Calculated properties

Q: What does r2SCAN+rVV10 shifted to the HSE06 gap give for monoclinic Cs₂Hg₂Te₂S (C2/m)?
A: The static index of refraction (electronic only) is 2.66, the high-frequency dielectric constant ε∞ is 7.09, the index of refraction n for 589 nm light is 2.95, the optical anisotropy Δn in the long-wavelength limit is 0.411, the birefringence at 589 nm is 0.502 and the photon energy hν at the 1 per micron onset of direct absorption is 1.61 eV.

Task: estimate the r2SCAN result for tetragonal Mg₅PdAg₄ (P4/mmm).
Answer: unscreened Drude plasma frequency ħω_p 7.94 eV, minimum Drude plasma frequency over polarization directions 7.62 eV, position of the lowest plasmon resonance 7.94 eV, localised surface plasmon Q factor (−ε1/ε2) for 633 nm light 1.2, total solar absorptance of an opaque surface 17 % and T_lum (film thickness 10 nm) 30 %